Calculated properties

Within PBEsol, a Pd atom occupying a Rh lattice site (Pd_Rh) in RhCo₂Ni₃Al₆ in P4mm (sublattice concentration 1/4) is found to have a cell parameter a of 2.859 Å, a length of lattice vector c of 17.41 Å, a mean dopant–neighbour distance over the 14 closest atoms of 2.732 Å and a relative variation of the volume per atom of 0.257 %.